Computed values

a-InGaZnO4 at a low density of 5.24 g/cm³, O atom (bonded to 1 In, 1 Ga and 1 Zn; 3.79 Å from the defect) at interstitial H (charge +1; as a hydroxyl; nearest metals Ga at 2.4 Å, Zn at 2.5 Å, Ga at 2.7 Å, Ga at 3.4 Å and Zn at 3.5 Å)
functional: LAK on r2SCAN geometries
remark: such values missed their lab check; a learned potential made the glass
quadrupole coupling C_Q of ¹⁷O: 5.31 MHz

hydroxylated α-cristobalite SiO2(101) (single silanols, 4.9 OH/nm²), Mo atom (in C8H18MoN2; bonded to 2 N, and to O of the surface) of the adsorbed product of the step O-Mo(NtBu)2(NMe2)* + H → O-Mo(NtBu)2* + HNMe2 (earlier: Mo(NtBu)2(NMe2)2 binds at O-H and loses NMe2 as HNMe2), coverage 0.61 per nm²
functional: PBEsol ΔSCF on r2SCAN+rVV10 geometries
remark: its lab check passed, but had no case like this; its calibration, in a metal, may not carry over; the product may have lower forms; about the mean of a spin-split line; less sure for a transition metal in a compound
core-level Mo 3d5/2 binding energy (from the vacuum level of the adsorbate-free surface, calibrated to one measured line): 235.41 eV